{"formula": "a-SiO2 (4.1 OH/nm²)", "case": "reaction O-H* + Ru(EtCp)(dmpd) → O-Ru(EtCp)* + Hdmpd (Ru(EtCp)(dmpd) = (2,4-dimethylpentadienyl)(ethylcyclopentadienyl)ruthenium) at a full inhibitor layer of (dimethylamino)trimethylsilane (bound by SiMe3(NMe2) + H* → SiC3H9* + C2H7N; 2.8 per nm²), less one molecule per cell,, A = 1.45 nm² per cell", "xc": "optB88-vdW//r2SCAN+rVV10", "remark": "not checked against measurements; one patch of a glass that a learned potential made; the slab has a lower form; the top may be a constrained point on the way into the layer", "ETS − E(separated reactants) [eV]": 0.79, "shift of the transition-state energy by the inhibitor, inhibited less uninhibited surface, each at its best site [eV]": 1.62}